{"compound": "Na2NiSnO4", "space_group": "P2/m, monoclinic", "method": "r²SCAN+U", "thermal-conductivity-weighted median phonon mean free path Λ50 at room temperature (Boltzmann transport, r2SCAN with Hubbard U) [nm]": 25.1, "four-phonon contribution to the total scattering rate of heat-carrying phonons at room temperature (BTE, r2SCAN+U) [%]": 7.3}
{"compound": "CuNbMo2Se6", "space_group": "Cmc21, orthorhombic", "method": "HSE06", "calculated band gap [eV]": 1.10}